Calculated properties

harmonic transition-state theory on r²SCAN+rVV10//rev-vdW-DF2 run on reaction TiCl* + H* → Ti* + HCl* on Si-terminated C54-TiSi2(111) (remark: the same calculation in rev-vdW-DF2 missed its lab check on barriers) finished: log10 of the forward rate constant in s⁻¹ (200 °C, per site at unit coverages) = -11.0, log10 of the forward rate constant in s⁻¹ (300 °C, per site at unit coverages) = -6.8, log10 of the forward rate constant in s⁻¹ (400 °C, per site at unit coverages) = -3.9, log10 of the backward rate constant in s⁻¹ (300 °C, per site at unit coverages) = 11.6
a collision-limit estimate on PBE0-D3(BJ) run on gas-phase reaction HfCp(NMe2)3 → Hf(NMe2)3 + Cp (remark: not checked against measurements) finished: log10 of an upper bound on the high-pressure rate constant in s⁻¹ (200 °C) = -24.2, log10 of an upper bound on the high-pressure rate constant in s⁻¹ (300 °C) = -16.5, log10 of an upper bound on the high-pressure rate constant in s⁻¹ (400 °C) = -11.0
HSE06 on r²SCAN geometries run on amorphous oxide of In and Ga in the atomic ratio 3:1, O atom (bonded to 2 In and 1 Ga; 3.96 Å from the defect) at interstitial H (charge -1; as a hydroxyl; nearest metals Ga at 2.5 Å, Ga at 2.5 Å, In at 2.5 Å, In at 2.6 Å and In at 2.7 Å) (remark: such values missed their lab check; a learned potential made the glass; metals trap two of the electrons, and in HSE06 such forms are almost never as stable as charge +1) finished: quadrupole coupling C_Q of ¹⁷O = 6.35 MHz
r²SCAN+rVV10 run on polar orthorhombic (Pca21) Hf0.5Zr0.5O2 with Y on 6.25% of the cation sites and compensating vacancies on 1.56% of the O sites, (001) film at +1% biaxial strain, one quasi-random Hf15Zr15Y2O63 cell, single domain, axis 1 the long one and 3 along the polarization as counted from fluorite finished: clamped-ion piezoelectric constant e33 = 0.57 C/m², internal-strain part of the piezoelectric constant e33 = -2.26 C/m², clamped-ion elastic constant C33 = 420 GPa
transition-state theory on optB88-vdW//r²SCAN+rVV10 run on H-terminated Si(100)-(2×1), one H per surface dimer atom, SiHCl3 adsorbed, lateral cell area: 1.18 nm² (remark: not checked against measurements) finished: log10 of the rate constant of molecular desorption in s⁻¹ (150 °C) = 12.2, log10 of the rate constant of molecular desorption in s⁻¹ (250 °C) = 12.9
r²SCAN+rVV10 run on amorphous-state HfOF2, ligand transfer F* + Hhfac → hfac* + HF, which hands hfac to a top Hf atom (originally bonded to 6 F), lateral cell area of 1.39 nm² (remark: not checked against measurements; one site of one small amorphous model) finished: adsorption energy before reaction (negative if bound) = -1.85 eV, reaction energy (from the separated reactants to the separated products) = -0.13 eV, reaction energy (from the separated reactants to the adsorbed products, before desorption) = -0.78 eV, desorption energy of the gaseous product = 0.65 eV, reaction energy (from the separated reactants to the separated products, in the surface's lowest form found) = -0.31 eV
r²SCAN+rVV10 run on HfO2(-111) (monoclinic, fluorinated surface, 18.3 F/nm²), ligand transfer F* + SiHCl(CH3)2 → Cl* + SiHF(CH3)2, which hands Cl to a top Hf atom (originally bonded to 5 F and 3 O), lateral cell area of 1.31 nm² (remark: this method missed its lab check on barriers; a lower path may exist; includes a rearrangement after desorption; the starting site has a lower form; the surface is metastable, as it has a lower form) finished: overall barrier (largest rise from any state to a later one, desorption included) = 1.68 eV
RPBE//rev-vdW-DF2 run on adsorbed atomic F on Si-terminated NbSi2(10-12) (remark: the same calculation in rev-vdW-DF2 missed its lab check on binding energies) finished: harmonic free energy of adsorption at 10 Pa (200 °C) = -3.60 eV, harmonic free energy of adsorption at 10 Pa (300 °C) = -3.39 eV, harmonic free energy of adsorption at 10 Pa (400 °C) = -3.18 eV
rev-vdW-DF2 on r²SCAN+rVV10 geometries run on Si4O5N2 with an amorphous structure, reaction Si-O + H2O → Si-OH + H-O of one molecule with one Si-O bond, for one 1.65 Å Si–O bond selected for low transition-state energy, attacked Si coordinated by 2 O and 2 N, leaving O by 2 Si, Si–O–Si angle 91° (remark: barely checked against measurements; a learned potential made the glass; probably about 0.2 eV too low, to judge by coupled cluster on molecules; the highest of 2 saddles) finished: transition-state energy (relative to the free gas and the empty glass) = 0.17 eV, activation barrier (from the molecule's lowest state beside the bond) = 0.22 eV
rev-vdW-DF2 on r²SCAN+rVV10 geometries run on organosilicate glass (SiCOH) with CH2 as a quarter of its bridges (modelled as Si32C16O48H32), one H2 molecule (remark: not checked against measurements; the glass is a bond-switching model; in some cells the top is approximate, as no saddle converged) finished: barrier to permeation (highest point of the easiest path through the glass, relative to the free gas, median over 5 cells) = 0.30 eV, barrier to diffusion (highest point of the easiest path through the glass, relative to the lowest site, median over 5 cells) = 0.44 eV
DFT (r2SCAN) run on amorphous oxide of In and Zn in the atomic ratio 1:3, Zn atom (bonded to 4 O; 3.85 Å from the defect) at an O vacancy holding one H (charge -1; as H on metal; the missing O was bonded to 1 In and 3 Zn; nearest metals Zn at 1.9 Å, Zn at 2.0 Å, Zn at 2.1 Å, In at 2.1 Å and Zn at 3.0 Å) (remark: not checked against measurements; a learned potential made the glass; it may ionize in a larger cell; metals trap two of the electrons, and in HSE06 such forms are almost never as stable as charge +1; without the cell's charged background, about 0.2 eV higher per unit of positive charge; with the core hole its sign may differ) finished: initial-state Zn 1s binding-energy shift (relative to its element's mean in the defect-free film) = 0.15 eV, initial-state Zn 1s binding-energy shift (relative to the same atom without the defect) = -0.04 eV
ωB97X-D3(BJ) run on gaseous NbO2Br⁺, doublet, cation of: bromodioxoniobium finished: highest Hirshfeld spin population on one O atom = 0.89, Hirshfeld spin population on the Br atom = 0.01
LAK on r²SCAN geometries run on amorphous oxide of Ga and Zn in the atomic ratio 1:1, Zn atom (neighbours O at 1.86, 1.92 and 1.97 Å; nearest metal Zn at 2.84 Å; 1.97 Å from the defect) at an O vacancy (charge +1; the missing O was bonded to 1 Ga and 3 Zn; nearest metals Zn at 1.9 Å, Zn at 2.0 Å, Zn at 2.1 Å, Ga at 2.1 Å and Ga at 3.2 Å) (remark: not checked against measurements; a learned potential made the glass; the isotropic part lacks core polarization; this form is never the stable one in HSE06) finished: isotropic ⁶⁷Zn hyperfine coupling = 31.5 MHz, principal ⁶⁷Zn hyperfine value (smallest in size) = 25.8 MHz, principal ⁶⁷Zn hyperfine value (middle in size) = 28.9 MHz, principal ⁶⁷Zn hyperfine value (largest in size) = 39.9 MHz
hybrid DFT (HSE06) run on YAu [Cmcm], r2SCAN structure, axes a < c < b finished: mean Fermi velocity = 5.12 ×10⁵ m/s
DFT-PBEsol run on β-nickel monoaluminide, In_Al (remark: not checked against measurements) finished: isotropic principal value of the elastic dipole (positive if it expands the crystal) = 7.5 eV
HSE06 ΔSCF on r²SCAN geometries run on CuAu-I ordered As2GaIn [P-4m2], Si_In, In and Ga in alternate (001) planes (the real alloy is mostly random), charge +1, atom: Ga with 4 As at 2.46 to 2.55 Å, 4.1 Å from the defect (remark: such values missed their lab check, which had only other elements; one k-point can split like atoms by about 0.3 eV) finished: core-level Ga 2p binding-energy shift (relative to the perfect crystal) = 0.27 eV
transition-state theory on r²SCAN+rVV10 run on Si52N56H16 model of Si-rich a-SiN:H with 13% hydrogen content, reaction Si-N + HF → Si-F + H-N of one molecule with one Si-N bond, one bond picked for low E_TS, r = 1.75 Å, attacked Si coordination: 3 N + 1 Si, leaving N coordination: 3 Si at 113°/116° to the bond (remark: not checked against measurements; the glass is a bond-switching model; may be several orders of magnitude too high; rough, as the saddle's unstable mode wasn't resolved; the attacked bond doesn't fully break; no tunnelling or back reaction) finished: log10 of the rate constant in s⁻¹ (once the molecule is beside the bond, 25 °C) = 6.2, log10 of the rate per bond in s⁻¹ (in equilibrium with the gas at 1 bar, 25 °C) = 6.2
ωB97X-D3(BJ) run on homogeneous gas-phase protolytic reaction between SiH(CH3)3 and HCl producing SiHCl(CH3)2 and CH4 finished: Si-C distance (reacting bond in the first reactant) = 1.87 Å, Si-C Mayer bond order (reacting bond in the first reactant) = 1.11, Hirshfeld charge on the Si in the first reactant = 0.36 e, H-Cl distance (reacting bond in the second reactant) = 1.28 Å, H-Cl Mayer bond order (reacting bond in the second reactant) = 0.99
transition-state theory on optB88-vdW//r²SCAN+rVV10 run on clean (110) facet of Mo, benzotriazole adsorbed, in-plane cell area 1.12 nm², pressure of the gas 10 Pa (remark: not checked against measurements) finished: log10 of the equilibrium fractional coverage by the intact molecule, ignoring reactions (250 °C) = 0.0
rev-vdW-DF2 run on adsorbed MoBr2 + adsorbed H → adsorbed MoBr + adsorbed HBr on Si-terminated Mo3Si(110) (remark: this method puts whole depositions too far uphill) finished: reaction energy (each species adsorbed separately) = 1.28 eV
r²SCAN+rVV10 run on (100) surface of HfF4, reaction Hf(Me2amd)3* + F* → Hf vacancy + HfF(Me2amd)3(g) (Me2amd = N,N'-dimethylacetamidinate) at a top Hf atom (originally bonded to 6 F), lateral cell area of 1.52 nm² (remark: not checked against measurements; a state may be metastable) finished: desorption energy of the etch product = 4.15 eV
r²SCAN+rVV10 run on fully strained (unrelaxed in-plane) epitaxial Co layer on Pd(111) (remark: this method missed its lab check on wetting; the slab's magnetism may be an artefact; the reference is hcp Co, though this method puts fcc lower) finished: energy per atom to add monolayer 3 from the unstrained bulk metal = 0.23 eV
ωB97M-V//ωB97X-D3(BJ) run on MoCl2Br2⁺ → MoCl2Br⁺ + Br (gas phase) (remark: not checked against measurements) finished: dissociation energy at 0 K = 2.84 eV
r²SCAN+rVV10 run on organosilicate glass (SiCOH) with CH3/Si = 2/3 (Si27C18O45H54 model), reaction Si-O + NH3 → Si-NH2 + H-O of one molecule with one Si-O bond, for one 1.64 Å Si–O bond selected for low transition-state energy, attacked Si coordinated by 3 O and 1 C, leaving O by 2 Si, Si–O–Si angle 130° (remark: the glass is a bond-switching model) finished: zero-point correction to the energy of the molecule beside the bond before it reacts (relative to the free gas and the empty glass) = 0.08 eV, zero-point correction to the transition-state energy (relative to the free gas and the empty glass) = 0.09 eV, zero-point correction to the reaction energy (from the free gas and the empty glass) = 0.07 eV